Calculated properties

Formula & Symmetry & Theory & Result & measured \\
\hline
TlSe-type InS$_2$Tl & - & HSE06 hybrid DFT & calculated band gap 1.53 eV & InS2Tl (C2/c): band gap = 2.2 eV (indirect) \\
Bi$_2$O$_{12}$P$_3$Rb$_3$ & C2/c, No. 15 & r2SCAN with spin-orbit coupling & valence-band-edge spin splitting calculated with r²SCAN 0.000 meV; VBM k-linear spin-splitting strength (r2SCAN+SOC) 0.00 eV Å; Rashba contribution to the spin texture at the valence band edge (r2SCAN) 0.00 %; conduction-band-edge spin splitting calculated with r²SCAN 0.000 meV; linear spin-splitting coefficient at the conduction band minimum (r2SCAN) 0.00 eV Å & - \\
AuHf$_2$Ru & P4/nmm, No. 129 & r2SCAN meta-GGA & net spin moment 0.00 μ_B/atom & - \\
As$_3$Ho$_2$O$_{12}$Tl & C2/c, No. 15 & r2SCAN+rVV10 & DOS effective mass of electrons m$_{de}$ 0.46 m0; hole DOS mass 11.38 m0; smallest vertical gap to the next band up among states near the conduction band edge 0.70 eV; effective electron mass m$_n$* in the direction of lowest mass 0.41 m0; electron effective mass in the heaviest direction 0.52 m0; energy separation between the CBM and the opposite-spin conduction band edge 0.00 eV & - \\
CGaSnTi$_2$ & R3m, No. 160 & r2SCAN meta-GGA & calculated density 6.17 g/cc; decomposition energy (negative if stable) 57 meV/atom; atomization energy per atom 5.24 eV per atom; electronic density of states at the Fermi level N(E$_F$) 0.38 per eV per atom & - \\
BaHgS$_2$ & Pa-3, No. 205 & r2SCAN+rVV10 & calculated band gap 3.03 eV & - \\
CsCl-type CoFe & - & OFR2 & formation energy -0.11 eV per atom & - \\
Pt$_8$TeZn$_6$ & P4/mmm, No. 123 & r2SCAN meta-GGA & formation energy -0.50 eV per atom & - \\
Br$_2$I$_4$LaY (001) surface & C2, No. 5 & r2SCAN meta-GGA & γ$_{surf}$ 0.02 J/m^2 & - \\
LiBiO3 & Pccn & r2SCAN meta-GGA & calculated density 7.46 g/cc; decomposition energy (negative if stable) -6 meV/atom; atomization energy per atom 3.82 eV per atom & - \\
AuF$_{30}$LiSi$_4$Zn$_4$ (120) surface & P-1, No. 2 & r2SCAN+rVV10 & EA (semi-local DFT) 8.36 eV; semilocal IP 10.48 eV & - \\
B$_3$Fe & P2$_1$/m, No. 11 & r2SCAN meta-GGA & net spin moment 0.00 μ_B/atom & - \\
La4MgSi4 & Pnma & r2SCAN meta-GGA & site magnetic moment (max.) 0.14 μB; spontaneous magnetization 0.08 T; abs(P(E$_F$)) 1 %; FM stabilisation energy against the most favourable competing order 12 meV per magnetic atom & - \\
HfMo$_7$ (201) surface & C2/m, No. 12 & r2SCAN meta-GGA & workfunction 4.47 eV & - \\
Cs$_2$IO$_{12}$Ta$_3$ & P4$_3$32, No. 212 & r2SCAN meta-GGA & net spin moment 0.00 μ_B/atom & - \\
Ag2Hg4Ni3F30 & R-3 & r2SCAN+rVV10 & formation energy -1.44 eV per atom & - \\